Q: What does HISS give for Bi1 Ir1 Ti6 [#200]?
A: The G_VRH is 64.55 GPa, the VRH-averaged elastic modulus E is 170.9 GPa, the c11 is 289.6 GPa, the c12 is 97.11 GPa, the c44 is 49.15 GPa and the VRH Poisson's ratio is 0.323.

Q: What does DFT-PBEsol give for Br1 F3 Pd1 Rb2 [#38]?
A: The G_VRH is 9.38 GPa, the VRH-averaged elastic modulus E is 24.04 GPa, the VRH Poisson's ratio is 0.282, the speed of sound (longitudinal, polycrystalline) is 2.654 km s⁻¹ and the vt (polycrystal) is 1.463 km s⁻¹.

Q: What does PET-OMAD-S (machine-learned potential) give for Bi2 Pt1 [#225]?
A: The G_VRH is 18.18 GPa, the VRH-averaged elastic modulus E is 50.93 GPa, the c11 is 131.0 GPa, the c12 is 62.75 GPa, the c44 is 11.59 GPa and the VRH Poisson's ratio is 0.401.

Q: What does PET-OMat-S (machine-learned potential) give for Al1 As1 Ga2 Sb2 [#119]?
A: The G_VRH is 14.94 GPa, the VRH-averaged elastic modulus E is 41.18 GPa, the c11 is 68.18 GPa, the c12 is 52.16 GPa, the c13 is 43.49 GPa and the c33 is 95.83 GPa.